Q: What does r²SCAN+rVV10 give for one Ne atom in hydrogenated a-C containing 36 atom % H (C₉₆H₅₄ supercell) (min.-energy site, 1 cell, d(center–nearest atom) = 2.69 Å in pristine glass, min. contact d(Ne···H) = 2.70 Å) (remark: not checked against measurements; the glass is a bond-switching model)?
A: The gas insertion energy E_ins (w.r.t. the free gas, negative for binding) is -0.16 eV and the ZPE term in the dissolution energy is 0.01 eV.